Simulation summary

Q: What does HSE06 give for strontium cobalt tungstate (space group P-1, no. 2)?
A: The calculated minimum vertical gap between the valence and conduction bands is 3.41 eV and the calculated fundamental gap including spin–orbit effects is 3.17 eV.

Task: estimate the r²SCAN+rVV10 result for monocarbonate AFm (Ca4Al2(CO3)(OH)12·5H2O).
Answer: elastic constant C11 97.1 GPa, elastic constant C12 30.0 GPa, elastic constant C13 32.7 GPa, elastic constant C22 71.0 GPa, elastic constant C23 33.9 GPa and elastic constant C33 76.7 GPa

Q: What does r2SCAN give for Sr2FeGa3 (space group P63/mmc)?
A: The ε″ (interband, 3 eV) is 11 and the ε″ (interband, 5 eV) is 6.6.

Q: What does r²SCAN+U give for Be2CoCl6 (beryllium cobalt chloride) (space group C2/c, no. 15)?
A: The conduction-band density-of-states effective mass is 26 m_0, the conduction-band effective DOS at 300 K is 3.4e+21 cm^-3, the energy offset of the next same-spin conduction band is 0.05 eV, the hole eff. mass is 5.5 m_0, the density of states effective mass of holes is 6.7 m_0 and the effective valence band density of states (300 K) is 4.3e+20 cm^-3.

Q: What does r2SCAN give for NaSr4Sb3O12 (space group P2_1/c, no. 14)?
A: The calculated fundamental gap including spin–orbit effects is 3.06 eV.

Task: estimate the r²SCAN+rVV10 result for C16H14ClNO3S (space group P1).
Answer: C 2p electron count per atom (filled states) 2.7, occupied C 2p band center relative to the valence band maximum -5.38 eV, H 1s electron count per atom (filled states) 0.7, occupied H 1s band center relative to the valence band maximum -5.71 eV, O 2p electron count per atom (filled states) 4.2 and occupied O 2p band center relative to the valence band maximum -4.60 eV

Q: What does r²SCAN+rVV10 give for NH4I (space group P4/nmm, no. 129)?
A: The mean N Bader volume is 16.1 Å3, the mean H Bader volume is 3.3 Å3 and the mean I Bader volume is 50.2 Å3.

Q: What does r2SCAN give for intermetallic Sc2Cu3Ga (space group R-3m, no. 166)?
A: The Sc 3d electron count per atom (filled states) is 1.9, the centre of gravity of the occupied Sc 3d states with respect to the Fermi energy is -1.85 eV, the Cu 3d electron count per atom (filled states) is 9.7, the centre of gravity of the occupied Cu 3d states with respect to the Fermi energy is -3.36 eV, the Ga 4s electron count per atom (filled states) is 1.3 and the centre of gravity of the occupied Ga 4s states with respect to the Fermi energy is -7.12 eV.

Task: estimate the r2SCAN result for intermetallic Mn3Al (space group Fm-3m, no. 225).
Answer: ε″ (interband, 0.5 eV) 22, ε″ (interband, 0.75 eV) 23, ε″ (interband, 1 eV) 24, ε″ (interband, 1.25 eV) 22, ε″ (interband, 1.5 eV) 13 and ε″ (interband, 2 eV) 9.0

Q: What does r²SCAN+rVV10 give for RbGdZnS3 (rubidium gadolinium zinc sulfide) (space group Cmcm, no. 63)?
A: The volume per atom is 25.6 Å^3/atom.

Task: estimate the r2SCAN result for Li12Mg3Si4 (space group I-43d).
Answer: ΔH_f -0.24 eV per atom

Task: estimate the r2SCAN result for ErIr3B2 (space group P6/mmm).
Answer: total DOS at the Fermi energy calculated with SOC 0.32 per eV per atom

Task: estimate the r2SCAN result for intermetallic Ti3MnCo4 (space group R-3m, no. 166).
Answer: unscreened plasma frequency 3.03 eV, √⟨v_F²⟩ 3.32 ×10⁵ m/s, interconnect figure of merit ρλ 19.8 ×10⁻¹⁶ Ω m², minimum plasma energy ħω_p 3.02 eV, largest intraband plasma frequency 3.05 eV and ρλ product along the best axis 19.2 ×10⁻¹⁶ Ω m²

Q: What does r²SCAN+rVV10 give for AsS (space group P212121)?
A: The electron mass parallel to the a-axis is 0.47 m_0, the effective electron mass in the c direction is 1.4 m_0 and the electron m* (∥ b) is 3.9 m_0.

Q: What does r²SCAN+rVV10 give for Rb2AgRhBr6 (rubidium silver rhodium bromide) (space group P-3m1, no. 164)?
A: The ΔH_f is -1.11 eV per atom.

Task: estimate the r²SCAN+U result for LiInUCl6 (space group P-31c).
Answer: main component V_zz of the EFG tensor at Li -0.014 ×10²¹ V/m², lithium electric field gradient (EFG) asymmetry parameter 0.00, Li quadrupolar coupling constant C_Q (absolute value) 0.013 MHz, highest zero-field quadrupole resonance frequency of the Li nuclei 0.007 MHz, main component V_zz of the EFG tensor at In -1.30 ×10²¹ V/m² and indium electric field gradient (EFG) asymmetry parameter 0.00